Simulation summary

Q: What does PBEsol on HSE06 geometries give for a C–Cl defect pair (CSi–ClC) in 4H-silicon carbide in P6_3mc (4H polytype, charge 0, spin 1/2, on the hexagonal site of C and the quasi-cubic site of Si, about Cs symmetry)?
A: The net spin on all the C atoms is 0.31 electrons, the net spin on all the Cl atoms is 0.02 electrons and the net spin on all the Si atoms is 0.67 electrons.